alpha-Al2O3, Cl_O–V_Al pair, charge -1, spin 1/2, about C1 symmetry, nucleus: Al with 6 O at 1.82 to 1.99 Å, 1.93 Å from the atom with the most spin by r²SCAN on HSE06 geometries (remark: the sign means little, as η is near 1) -> quadrupole coupling eQVzz/h of ²⁷Al 2.96 MHz
Hf0.5Zr0.5O2 (Pca2₁) doped with Ti at 6.25% of the cation sublattice, (001) thin film, in-plane biaxial strain -2%, one Hf15Zr15Ti2O64 quasirandom supercell, homogeneous ferroelectric switching along the Pbcm path in which O²⁻ penetrates the cation planes by r²SCAN+rVV10 -> volume per cation site (at the transition state) 32.08 Å³, calculated band gap (at the transition state) 3.45 eV
Ir(CH2CHCCH2)* → Ir* + CH2CHCCH2* on the Ir(211) surface by harmonic transition-state theory on optB88-vdW//rev-vdW-DF2 (remark: the same calculation in rev-vdW-DF2 missed its lab check on barriers; the saddle is mainly another motion than the bond's breaking) -> log10 of the forward rate constant in s⁻¹ (200 °C) 3.8, log10 of the forward rate constant in s⁻¹ (300 °C) 5.5, log10 of the forward rate constant in s⁻¹ (400 °C) 6.7, log10 of the backward rate constant in s⁻¹ (300 °C, per site at unit coverages) 5.8
Cu_4 on clean TiN(100), unreacted on the surface by GGA-PBEsol (remark: the same calculation in r2SCAN+rVV10 missed its lab check) -> energy of the heaped or upright form less the flat-lying form -0.12 eV
initially clean NiSi(010) (Pnma setting, b the shortest axis) after adsorption of 3.5 H/nm², 1.13 nm² surface cell by r²SCAN+rVV10 (remark: the starting surface has a lower form) -> number of broken back bonds in the cell 0.0
the aqueous cleavage of the Si-H bond of Si(GeH3)2(SiH3)-H (a cluster model of SiGe) by OH⁻, 3 further explicit waters, etchant at 1 mol/L, an alternative to the lowest path found, associative path by r²SCAN-D4/SMD//B3LYP-D4 (remark: this method missed its lab check) -> Gibbs energy barrier at 25 °C (largest rise from the reactants or any minimum reached first) 76.7 kJ/mol
gas-phase reaction AuCl(PF3) → AuCl + PF3 by a collision-limit estimate on PBE0-D3(BJ) (remark: not checked against measurements) -> log10 of an upper bound on the high-pressure rate constant in s⁻¹ (200 °C) -7.1, log10 of an upper bound on the high-pressure rate constant in s⁻¹ (300 °C) -2.7, log10 of an upper bound on the high-pressure rate constant in s⁻¹ (400 °C) 0.4
initially bare AlN(10-10), after adsorbing 9.7 HF per nm², 0.93 nm² cell by r²SCAN+rVV10 (remark: a rebuilt layer, which a real surface needn't reach) -> mean Bader charge before the modification (lifted surface Al bonded to 4 F of the added atoms) 2.43 e, mean Bader charge after the modification (lifted surface Al bonded to 4 F of the added atoms) 2.62 e
aqueous-phase Si–H scission of Si(OH)F2-H by HF, explicit solvation by 3 further H2O, 1 mol dm⁻³ etchant, by an associative mechanism by DLPNO-CCSD(T)/CBS//B3LYP-D4 plus ωB97M-V/SMD solvation (remark: this method missed its lab check) -> Gibbs energy of the reactant complex relative to the separated reactants (25 °C) 22.8 kJ/mol, Gibbs energy of the first transition state relative to the separated reactants (Si-F forms and H transfer, 25 °C) 36.8 kJ/mol, Gibbs energy of the intermediate relative to the separated reactants (adduct, 25 °C) 20.8 kJ/mol, Gibbs energy of the second transition state relative to the separated reactants (Si-H breaks and 2 H transfers, 25 °C) 69.3 kJ/mol, Gibbs energy of the product complex relative to the separated reactants (25 °C) -60.2 kJ/mol
a-Si3N4 with 4.3 NH2/nm² and 4.3 NH/nm², reaction Ru(C6H6)(chd) → Ru(C6H6)* + chd (Ru(C6H6)(chd) = (benzene)(1,3-cyclohexadiene)ruthenium) at a full inhibitor layer of acetic acid (bound by AcOH + NH2* → C2H3O2* + NH3; 4.3 per nm²), 1.16 nm² supercell by HSE06-D3(BJ)//r²SCAN+rVV10 (remark: not checked against measurements; from a constrained structure, not a true saddle; its edge-sharing tetrahedra may be unusually reactive; one patch of a glass that a learned potential made; the constraint may raise the top; the slab has a lower form; the true top may be higher) -> transition-state energy (relative to the separated reactants) 3.05 eV, activation barrier (from the adsorbed state) 3.91 eV, shift of the transition-state energy by the inhibitor (inhibited less uninhibited surface, each at its best site) 1.39 eV
reaction in which H2O2 oxidizes the Si-Si bond of the silicon model cluster SiH2(OH)-SiH3 in water, with 3 extra water molecules treated explicitly, 1 mol L⁻¹ etchant, oxidation via a multistep mechanism by ωB97M-V/SMD//B3LYP-D4 (remark: this method missed its lab check) -> Gibbs energy of the product complex relative to the separated reactants (25 °C) -519.7 kJ/mol
two-atom system of uncharged K and Au in free space, lowest-energy electronic state found by scalar-relativistic r²SCAN -> highest occupied orbital energy (2.2 Å apart) -4.41 eV, highest occupied orbital energy (2.4 Å apart) -4.44 eV